DFT results

[r²SCAN] AsO3Tl in No. 148: calculated density = 5.88 g/cc, decomposition energy ΔE_d (compound minus competing phases) = 34 meV per atom, cohesive energy of the solid = 3.91 eV per atom
[rev-vdW-DF2] PaTe3 in No. 63: calculated density = 8.75 g/cc, decomposition energy ΔE_d (compound minus competing phases) = 34 meV per atom, DOS at E_F = 0.94 per eV per atom
[r²SCAN+U] CrO4V in No. 65: calculated density = 4.78 g/cc, decomposition energy ΔE_d (compound minus competing phases) = 83 meV per atom, DOS at E_F = 0.27 per eV per atom
[r²SCAN] OsSiZr in No. 189: calculated density = 10.75 g/cc, cohesive energy of the solid = 7.06 eV per atom, DOS at E_F = 0.44 per eV per atom
[PBEsol] C4ScV4 in No. 87: calculated density = 5.31 g/cc, DOS at E_F = 0.32 per eV per atom
[r²SCAN] CuNi3O4 in No. 139: calculated density = 6.93 g/cc, decomposition energy ΔE_d (compound minus competing phases) = 55 meV per atom, cohesive energy of the solid = 4.66 eV per atom
[r²SCAN+U] Ca2Ni5O8 in Immm: calculated density = 5.33 g/cc, decomposition energy ΔE_d (compound minus competing phases) = 265 meV per atom, DOS at E_F = 0.43 per eV per atom
[r²SCAN] CrLi4N4Ni in No. 13: calculated density = 3.11 g/cc, decomposition energy ΔE_d (compound minus competing phases) = 209 meV per atom, cohesive energy of the solid = 3.79 eV per atom
[r²SCAN+U] Ac3BiFe4O12 in No. 6: calculated density = 8.54 g/cc, decomposition energy ΔE_d (compound minus competing phases) = 9 meV per atom
[r²SCAN+U] KY2NiO5 in Pnma: calculated density = 4.97 g/cc, decomposition energy ΔE_d (compound minus competing phases) = 46 meV per atom
[r²SCAN+U] Ac2MnPtO6 in Fm-3m: calculated density = 10.04 g/cc
[PBE] Mn8Rb2Se9 in No. 12: calculated density = 3.77 g/cc, cohesive energy of the solid = 3.62 eV per atom
[HSEsol] As2Ru2Sr in No. 139: calculated density = 7.81 g/cc, decomposition energy ΔE_d (compound minus competing phases) = -149 meV per atom
[r²SCAN] scheelite-type KO4Tc in No. 88, no spin: calculated density = 3.31 g/cc, cohesive energy of the solid = 4.93 eV per atom
[r²SCAN] pyrite-type P2Pt: calculated density = 9.10 g/cc, decomposition energy ΔE_d (compound minus competing phases) = -352 meV per atom, cohesive energy of the solid = 4.94 eV per atom [observed: density 9.245 g/cm³ (x-ray)]
[r²SCAN] CuLa in No. 221: calculated density = 6.93 g/cc, decomposition energy ΔE_d (compound minus competing phases) = 53 meV per atom, cohesive energy of the solid = 4.02 eV per atom, DOS at E_F = 0.68 per eV per atom
[r²SCAN] K3S2Tl in No. 224: calculated density = 3.21 g/cc, cohesive energy of the solid = 2.79 eV per atom
[r²SCAN] Cr3KO8 in No. 12: calculated density = 3.03 g/cc, decomposition energy ΔE_d (compound minus competing phases) = -37 meV per atom, cohesive energy of the solid = 4.90 eV per atom
[r²SCAN+U] K11LiMn4O16 in No. 121: calculated density = 2.84 g/cc, decomposition energy ΔE_d (compound minus competing phases) = 7 meV per atom
[r²SCAN+D4] Cl2N2S3 in No. 4: calculated density = 2.14 g/cc, decomposition energy ΔE_d (compound minus competing phases) = 330 meV per atom
[r²SCAN] AlMn2O6Re in No. 14: calculated density = 7.00 g/cc, cohesive energy of the solid = 5.59 eV per atom
[optB86b-vdW] ZrBr3 in C2/m: calculated density = 4.61 g/cc, decomposition energy ΔE_d (compound minus competing phases) = 26 meV per atom [observed: ZrBr3 (hexagonal, P63/mcm): density 4.52 g/cm³]
[r²SCAN+D4] BiLuTe3 in No. 160: calculated density = 7.49 g/cc, decomposition energy ΔE_d (compound minus competing phases) = 23 meV per atom
[r²SCAN] Hf2O6Pt in No. 136: calculated density = 9.92 g/cc, decomposition energy ΔE_d (compound minus competing phases) = 78 meV per atom, cohesive energy of the solid = 6.60 eV per atom
[r²SCAN] hexagonal InGaO3 in P63/mmc: calculated density = 6.71 g/cc, cohesive energy of the solid = 4.72 eV per atom
[r²SCAN] β-Co2As2O7 in C2/m: calculated density = 4.85 g/cc, decomposition energy ΔE_d (compound minus competing phases) = 45 meV per atom, cohesive energy of the solid = 4.47 eV per atom
[r²SCAN] PTi6U in No. 200: calculated density = 7.18 g/cc, decomposition energy ΔE_d (compound minus competing phases) = 240 meV per atom, cohesive energy of the solid = 4.86 eV per atom, DOS at E_F = 1.00 per eV per atom
[PBE] Ba2Mn3O8 in No. 12: calculated density = 5.25 g/cc, decomposition energy ΔE_d (compound minus competing phases) = 74 meV per atom, cohesive energy of the solid = 5.22 eV per atom
[r²SCAN+D4] ISSb in No. 11: calculated density = 4.89 g/cc [observed: ISSb (phase not stated): density 5250 kg/m³ (273 K)]
[r²SCAN+rVV10] AsFeNa in No. 129: calculated density = 4.58 g/cc, decomposition energy ΔE_d (compound minus competing phases) = -57 meV per atom, cohesive energy of the solid = 3.43 eV per atom
[r²SCAN] AlBEuO4 in No. 82: calculated density = 4.98 g/cc, decomposition energy ΔE_d (compound minus competing phases) = 167 meV per atom, cohesive energy of the solid = 6.27 eV per atom
[PBE] Cu5NaS3 in No. 182: calculated density = 4.84 g/cc, decomposition energy ΔE_d (compound minus competing phases) = -21 meV per atom, cohesive energy of the solid = 3.46 eV per atom, DOS at E_F = 0.06 per eV per atom